Computed values

## InSb₄Te₇ in #164
r2SCAN+rVV10 results
K0: 33 GPa

## Zr₂KTe₆ in #38
r2SCAN+rVV10 results
K0: 38 GPa

## Sm₂Ge₂O₇ in #12
DFT-r2SCAN results
K0: 122 GPa

## V₁₅NbP₆₄ in #5
DFT-r2SCAN results
K0: 86 GPa

## BeTaB in #187
DFT-r2SCAN results
K0: 255 GPa

## K2ZnSe2 in Ibam
DFT-r2SCAN results
K0: 24 GPa

## Al₂GaSb₃ in #9
DFT-r2SCAN results
K0: 55 GPa

## Li4HfTe4 in I-42m
r2SCAN+rVV10 results
K0: 20 GPa

## TlPd₇Sm₈Sb₁₆ in #119
DFT-PBEsol results
K0: 78 GPa

## Bi₃SbO₇ in #2
DFT-r2SCAN results
K0: 83 GPa

## CoIr in P-6m2
DFT-r2SCAN results
K0: 287 GPa

## Ti₇RhZn₈N₁₆ in #1
DFT-r2SCAN results
K0: 168 GPa

## Mn₅O₈ in #12
r2SCAN+U+rVV10 results
K0: 163 GPa

## MoLa₂O₅ in #83
r2SCAN+U results
K0: 130 GPa

## Y3CuO in Cmcm
DFT-PBEsol results
K0: 86 GPa

## SnMgAg₂Te₄ in #82
DFT-r2SCAN results
K0: 40 GPa

## Pb3SnTe4 in Pm-3m
r2SCAN+rVV10 results
K0: 45 GPa

## Rh₂ZrSi₂ in #139
DFT-r2SCAN results
K0: 203 GPa

## Ru4AlGe3 in R3
DFT-r2SCAN results
K0: 201 GPa

## NiCo₃Zr₄ in #229
DFT-r2SCAN results
K0: 137 GPa

## BaCsI₃ in #63
r2SCAN+rVV10 results
K0: 14 GPa

## Mg2ZnSb2 in P3m1
DFT-r2SCAN results
K0: 49 GPa

## Sm2Mn12P7 in P-6
DFT-r2SCAN results
K0: 89 GPa

## Zr8C3N2 in C2/m
DFT-r2SCAN results
K0: 161 GPa

## Cd₃AuSr₄ in #123
DFT-r2SCAN results
K0: 31 GPa

## ordered MgTe₀.₇₅Se₀.₂₅ in #115
r2SCAN+rVV10 results
K0: 41 GPa

## InZr₂C MAX phase in #194
r2SCAN+rVV10 results
K0: 130 GPa
experiment: bulk modulus 127 GPa (MAX phase)

## Al₂RhLi in #225
DFT-r2SCAN results
K0: 130 GPa

## Nd4ZnTe3 in Cmmm
r2SCAN+rVV10 results
K0: 60 GPa

## WZr₃N₆ in #73
DFT-r2SCAN results
K0: 235 GPa

## YZn₂FeTi₂P₆O₂₄ in #146
r2SCAN+U results
K0: 119 GPa

## FeBa₁₆Ge₁₅Si₁₆ in #146
DFT-r2SCAN results
K0: 51 GPa